Computed values

crystal, symmetry, system, theory, remark, result
W₃VCrN₅, R3m, -, hybrid DFT (HSE06), not the ground state, formation energy -0.3 eV/atom
FePd3B4, Pmm2, spins up-up-down, AM05, -, largest spin moment on one atom 1.201 μB
ZrNi₂Cd₅, I4/mmm, -, MACE-MPA-0 (machine-learned potential), without LO-TO splitting, highest zone-center phonon 180 cm-1
K₂PbCl₄ (potassium tetrachloroplumbate(II)), C2/m, -, PBE0, -, theoretical band gap 5.1 eV
RbLiPbF₆, P312, -, GW (G0W0@PBEsol), -, theoretical smallest direct gap 7.306 eV
Mn₃Cu₃Se₈, R-3m, spins 120° order, HISS, -, largest spin moment on one atom 3.649 μB
Ru4CoPtAl6, P4/mmm, +0.5% biaxial strain in the (001) plane, DFT (PBEsol), -, volume 13 Å³/atom
Ba₂C₃, Pnnm, -, DFT (PBEsol), -, hole mass (harmonic mean over directions) 0.973 m_e
Mg₂TiPb, P4/mmm, -, SG4, -, bulk modulus 66 GPa
BaHfS₃ (barium hafnium sulfide), R-3, -, revTPSS, -, volume 26 Å³/atom
BaRh₃Zn₂, P6/mmm, -2.4% biaxial strain in the (0001) plane, r²SCAN+SOC, "doubtful: the average over energy may be far from the value at the Fermi level itself, and can even change the other way", density of states within about 0.2 eV of the Fermi level 0.941 states/eV per atom
ScPd₂Ga₄, R-3m, -, MACE-MPA-0 (machine-learned potential), -, elastic constant C44 23.87 GPa; Poisson's ratio (Hill average) 0.369; longitudinal speed of sound in a polycrystal 4.122 km/s; transverse speed of sound in a polycrystal 1.877 km/s; elastic Debye temperature 244.0 K